DFT results

At the GGA-PBEsol level, La3Rh4Ge4 in Immm shows a net moment of 0.0 μB/atom.

According to r2SCAN+rVV10, WSeS in P-3m1 has a net moment of 0.0 μB/atom.

At the HSE06+D3 level, CuNaTe in P4/nmm, no. 129 shows a net moment of 0.0 μB/atom.

According to r²SCAN, Al₃Ca₂Sn in Cm, no. 8 has a net moment of 0.0 μB/atom.

According to r²SCAN, HfO₃Zn in R3c, no. 161 has a net moment of 0.0 μB/atom.

At the r²SCAN level, Fe₈Ga in I4/mmm, no. 139 shows a net moment of 2.3 μB/atom.

According to GGA-PBEsol, O₄Tl₃ in Fd3̄m, no. 227 has a net moment of 0.0 μB/atom.

At the r2SCAN+rVV10 level, Ba3(PO4)2 in R-3m shows a net moment of 0.0 μB/atom.

According to r²SCAN, Ni₄P₂Zr in P4₂/mnm, no. 136 has a net moment of 0.0 μB/atom.

According to HSE, tetragonal double perovskite Ba₂O₆TaY has a net moment of 0.0 μB/atom.

At the r2SCAN+rVV10 level, Hg2ZnTe3 in Imm2 shows a net moment of 0.0 μB/atom.

According to r²SCAN, Al₃GeW₂ in P1, no. 1 has a net moment of 0.0 μB/atom.

At the rev-vdW-DF2 level, Ag₂In₂S₃Se in C2, no. 5 shows a net moment of 0.0 μB/atom.

According to r²SCAN, Nb₈V in I4/mmm, no. 139 has a net moment of 0.0 μB/atom.

At the r2SCAN+rVV10 level, B₂C₈N₈Zn in P3̄m1, no. 164 shows a net moment of 0.0 μB/atom.

At the r2SCAN+U level, Ca₃Mn₂O₉W in P2₁/c, no. 14 (remark: the magnetic order is undecided) shows a net moment of 0.5 μB/atom.

At the optB86b-vdW level, La4Ir in I41/amd shows a net moment of 0.0 μB/atom.

According to r²SCAN, Co7Ge3 in C2/m has a net moment of 1.0 μB/atom.

According to r²SCAN, Se₄Sn₃ in Pbam, no. 55 has a net moment of 0.0 μB/atom.

According to r²SCAN, BMo₃ in Cmcm, no. 63 has a net moment of 0.0 μB/atom.

At the r2SCAN+rVV10 level, CrPSe3 in C2/m (remark: the magnetic order is undecided) shows a net moment of 0.6 μB/atom.

According to r²SCAN, B₂CaIr₃ in P6/mmm, no. 191 has a net moment of 0.0 μB/atom.

According to r2SCAN+rVV10, BaN₂Si in Cmce, no. 64 has a net moment of 0.0 μB/atom.

At the r²SCAN level, In₂NSr₄ in I4₁/amd, no. 141 shows a net moment of 0.0 μB/atom.